Computed values

With r2SCAN with semicore states, we obtain for an In atom (bonded to 5 O at 2.00 to 2.20 Å) in amorphous InGaZnO_x (In/Ga/Zn molar ratio 3/2/1) (defect-free, quenched sample 1) (remark: such values missed their lab check, which had only other elements; a learned potential made the glass) a quadrupole coupling C_Q of ¹¹⁵In of -153 MHz.
Calculations on an In atom (bonded to 5 O; 3.42 Å from the defect) at interstitial H (charge -1; as a hydroxyl; nearest metals In at 2.6 Å, In at 2.6 Å, In at 3.2 Å, Ga at 3.2 Å and In at 3.3 Å) in a-In-Ga-O (cation ratio In:Ga = 3:1) with HSE06 on r2SCAN geometries (remark: such values missed their lab check, which had only other elements; a learned potential made the glass; it may ionize in a larger cell; metals trap two of the electrons, and in HSE06 such forms are almost never as stable as charge +1) yield a quadrupole coupling C_Q of ¹¹⁵In of 205 MHz.
With DFT (r2SCAN), we obtain for an In atom (bonded to 5 O; 3.55 Å from the defect) at interstitial H (charge -1; as a hydroxyl; nearest metals Zn at 2.5 Å, In at 2.6 Å, In at 2.7 Å, In at 3.4 Å and In at 3.6 Å) in amorphous InGaZnO_x (In/Ga/Zn molar ratio 10/1/1) (remark: such values missed their lab check, which had only other elements; a learned potential made the glass; it may ionize in a larger cell; metals trap two of the electrons, and in HSE06 such forms are almost never as stable as charge +1; includes a lasting rearrangement of the glass) a quadrupole coupling C_Q of ¹¹⁵In of -143 MHz and a field-gradient asymmetry η of 0.79.
Calculations on an In atom (bonded to 5 O at 1.97 to 2.38 Å) in a-In2O3 (defect-free, quenched sample 4) with DFT (r2SCAN) (remark: such values missed their lab check, which had only other elements; a learned potential made the glass) yield a quadrupole coupling C_Q of ¹¹⁵In of -392 MHz and a field-gradient asymmetry η of 0.44.